DFT results

Al3Ga2Hf (P-4m2) by PBEsol => volume per atom 18 Å³/atom
Cs2Mg2PSb (P4mm) by PET-MAD-S 1.6 (machine-learned potential) => formation energy -0.8 eV/atom
Cd2BaO3 (P-3m1) by WC => electron effective mass m* 0.22 m₀
LaScIn2N4 (C2/m) by PBEsol => hole eff. mass (directional harmonic avg.) 0.619 m₀, GH 60.18 GPa, polycrystalline Young's modulus (Hill) 157.4 GPa, ν (Hill average) 0.307, polycrystalline longitudinal elastic wave velocity vl 5.503 km s⁻¹
CGe2Si2 (R3m) by r2SCAN => calculated bandgap energy 0.0 eV
InAlP2 (P-4m2), +3% biaxial strain in the (001) plane by WC => strain energy 12.74 meV atom⁻¹, ⟨σ∥⟩ (tension positive) 2.848 GPa
Zn2Hg2S3Se (R3m) by PET-OMAD-S (machine-learned potential) (remark: without LO-TO splitting) => highest phonon wavenumber at q = 0 (without LO–TO splitting) 319 cm⁻¹
B2S3 (Cmc21), +0.5% uniaxial strain along [100] by r2SCAN => static dielectric constant κ 8
HgRbF (P4/nmm) by PBEsol+D3 (remark: doubtful: it relaxed to a cell whose proportions differ from the given one's by over 8%) => elastic Debye temperature θD 181.3 K
AlLi3 (Fm-3m) by PBEsol => calculated bandgap energy 0.0 eV
Al3GaC2O2 (Fmm2) by MS2 (remark: doubtful: it includes the strain energy of another functional's geometry) => formation energy -1.1 eV/atom
Mg5HgCdS7 (R3m) by PBEsol => volume per atom 23 Å³/atom
AgSbS (Pmn21) by LDA => volume per atom 22 Å³/atom
NbLaS4 (I41/a) by r2SCAN+D3(BJ) => hole eff. mass (directional harmonic avg.) 1.134 m₀
Ti2ZnGa (I4/mmm) by HSE12 (remark: without LO-TO splitting) => highest phonon wavenumber at q = 0 (without LO–TO splitting) 276 cm⁻¹
Mo3Nb2 (R-3m) by r2SCAN+SOC => density of states N(E) averaged over approximately EF ± 0.2 eV 0.523 states/eV per atom
CdHg3S4 (P-43m) by r2SCAN => formation energy -0.3 eV/atom
Ru4Mo3V (P-6m2) by PBEsol+SOC => total magnetic moment per atom 0.1 μB per atom
ordered Sn0.6Si0.3Ge0.1 (R3m), +1% uniaxial strain parallel to [11-20] by r2SCANh => volume per atom 29 Å³/atom
In2AuPd (P4/mmm), under an applied pressure of 10 GPa by HSE06 => density of states N(E) averaged over approximately EF ± 0.2 eV 0.217 states/eV per atom, average band velocity magnitude at EF 11.92 10⁵ m/s
BaPdAg2 (R-3m) by LDA (remark: without LO-TO splitting) => highest phonon wavenumber at q = 0 (without LO–TO splitting) 189 cm⁻¹
AlGaBeSe4 (I-4), under biaxial strain of +1.6% in the (001) plane, other dimensions fixed by PET-OMAD-S (machine-learned potential) => lowest ω_opt(Γ) (< 0 if imaginary) 88.91 cm⁻¹
AgYSrS2Se (Cmcm) by CAM-B3LYP => volume per atom 25 Å³/atom
α-Ti by AM05 => ρ0λ within the basal plane 12.41 10⁻¹⁶ Ω m², ρ × λ parallel to the c axis 9.765 10⁻¹⁶ Ω m²
ordered V3Ge0.5Sn0.5 (Pm-3) by PBEsol => density ρ 7.440 g cm⁻³, mean nearest-neighbour (NN) spacing 2.372 Å, unit-cell parameter a 4.805 Å, average distance from the Sn site to its 12 nearest neighbors 2.717 Å
kesterite-type NiCu2GeS4 by PET-OMat-S (machine-learned potential) => GH 25.75 GPa, polycrystalline Young's modulus (Hill) 69.42 GPa, C11 95.15 GPa, C12 65.59 GPa, C13 65.88 GPa, C33 99.82 GPa
Ac3Li2NaSb3H3 (R3) by M05 => calculated bandgap energy 1.8 eV
HgNaCsO2 (I4mm) by AM05 => formation energy -1.0 eV/atom
Cu3AlCo6W2 (I4mm) by HSE12s (remark: doubtful: the cell isn't fully relaxed) => density of states N(E) averaged over approximately EF ± 0.4 eV 0.316 states/eV per atom, spin polarization P close to the Fermi level -7.54 %, max. atomic spin moment ms 2.058 μB
CaBi2O6 (P-31m) by PBEsol (remark: doubtful) => hole eff. mass (directional harmonic avg.) 3.524 m₀
α-Sn (Fd-3m), -0.5% (110) biaxial strain by GFN1-xTB (tight binding) => strain energy 0.529 meV atom⁻¹, ⟨σ∥⟩ (tension positive) -0.472 GPa
TiSc2N3 (Immm) by MACE-MPA-0 (machine-learned potential) => volume per atom 11 Å³/atom